According to r2SCAN+rVV10, KNaAs₂H₄ (space group #5) has a volume of 18.2 Å³ per atom. At the r2SCAN level, NaNbTeS (space group #186) shows a volume of 21.5 Å³ per atom. According to r2SCAN+U, Sr₂NiIrO₆ (space group #12) has a volume of 12.2 Å³ per atom. At the r2SCAN level, CsHfF₅ (space group #1) shows a volume of 16.6 Å³ per atom. At the r2SCAN+U level, Na2NiF5 (space group P4/m) shows a volume of 13.9 Å³ per atom. At the r2SCAN level, Na₃YF₆ (space group #7) shows a volume of 13.8 Å³ per atom. At the r2SCAN+rVV10 level, Ge(NH₂)₂ (space group #60) shows a volume of 9.4 Å³ per atom. According to r2SCAN+rVV10, AsPS3 (space group R3m) has a volume of 19.2 Å³ per atom. According to r2SCAN, CsHS (space group #129) has a volume of 26.8 Å³ per atom. According to r2SCAN, Zr₂NiN (space group #63) has a volume of 14.5 Å³ per atom. At the r2SCAN level, RaGa₂ (space group #191) shows a volume of 30.6 Å³ per atom. According to r2SCAN, Ba₂AgO₂Cl₂ (space group #139) has a volume of 21.4 Å³ per atom. At the r2SCAN level, Mg2Pt3O8 (space group P63mc) shows a volume of 11.4 Å³ per atom. According to r2SCAN+rVV10, Cs₂UO₄ (space group #139) has a volume of 20.2 Å³ per atom. At the r2SCAN+rVV10 level, BaSrCaO₃ (space group #156) shows a volume of 17.1 Å³ per atom. At the r2SCAN+rVV10 level, SrMgGe (space group #62) shows a volume of 25.5 Å³ per atom.